Na3Bi2CrSe6 [C2/m] was studied in r2SCAN+rVV10, where its bismuth 6s occupation number per atom equals 2.0, its Bi 6s-band center vs. VBM (occupied states) equals -10.12 eV, its bismuth 6p occupation number per atom equals 2.3, its chromium 3d occupation number per atom equals 4.6, its Cr 3d-band center vs. VBM (occupied states) equals -2.14 eV and its selenium 4p occupation number per atom equals 4.8.
Within DFT-r2SCAN, rhombohedral GaZn6 [R-3] is found to have a ħω_p of 7.11 eV, a Fermi-surface rms average of v_F of 11.1 ×10⁵ m/s, an electrical resistivity times electron MFP of 11.7 ×10⁻¹⁶ Ω m², a minimum plasma frequency of 6.67 eV, a largest principal plasma frequency of 7.93 eV and a best-axis ρλ of 9.97 ×10⁻¹⁶ Ω m².